At the r2SCAN level, a thin (100)-oriented layer of Ti3PdAl2 (thickness ≈ 10 Å, indexed as {110} in the underlying tetragonal cell, In substituted for the outermost Al) (remark: doubtful) shows an E_vac − E_F of 4.18 eV.
According to PBEsol, Fe3Co2Pd (P4/mmm) has a transverse elastic wave velocity in the polycrystal of 3.143 km s⁻¹ and a Debye temperature from elastic wave velocities of 460.4 K.
According to r2SCAN, a (100) slab of Hf2PdSi2 (C2/m) (film 8.9 angstroms in thickness) has an average nearest-neighbour interatomic distance of 2.531 Å, a film thickness measured between the outermost atomic centers of 8.224 Å and a shortest interatomic distance of 2.376 Å.
According to HLE17, BeAg2SiSe4 (I-4) has a median energy of optical transitions of 6.003 eV.